| compound | symmetry | case | method | remark | substitution energy E$_{sub}$ [eV] |
|---|---|---|---|---|---|
| Sc$_{7}$Si$_{2}$Te$_{2}$ | Imm2, No. 44 | Br at the Te position (7-fold site), 1 of 6 replaced | DFT (PBEsol) | - | 0.3 |
| HfPd$_{3}$Te$_{7}$Se | P3m1, No. 156 | Br at the Te position (site 2 of 7), 1 of 21 replaced | DFT (r2SCAN) | doubtful: it includes the strain energy of another functional's geometry | -0.5 |
| Sr$_{2}$InSn | P2$_{1}$/m, No. 11 | La at the Sr position (next to 4 In and 3 Sn), 1 of 16 replaced | SevenNet-l3i5 (machine-learned potential) | - | -0.2 |
| In$_{2}$Ga$_{3}$PAs$_{4}$ | Cm, No. 8 | Al at the In position (next to 3 As and 1 P), 1 of 6 replaced | hybrid DFT (HSE06) | doubtful: it includes the strain energy of another functional's geometry | -0.6 |
| Sn$_{4}$S$_{6}$SeTe | P3m1, No. 156 | Sb at the Sn position (site 4 of 4), 1 of 16 replaced | rVV10 | - | 0.8 |
| RbH$_{2}$OF | Pnma, No. 62 | Cl at the F position, 1 of 8 replaced | DFT (PBEsol) | - | 1.9 |
| bridgmanite (magnesium metasilicate) | Pnma, No. 62 | Ge at the Mg position, 1 of 8 replaced | hybrid DFT (HSE06) | - | 6.0 |
| Zr$_{5}$InPb$_{3}$ | P6$_{3}$/mcm, No. 193 | Zn at the In position, 1 of 4 replaced | hybrid DFT (HSE06) | - | -0.2 |